{"compound": "BiSb3P4Se4", "space_group": "P1", "method": "MACE-MPA-0+D3(BJ) (machine-learned potential)", "enthalpy of formation [eV atom⁻¹]": 0.00}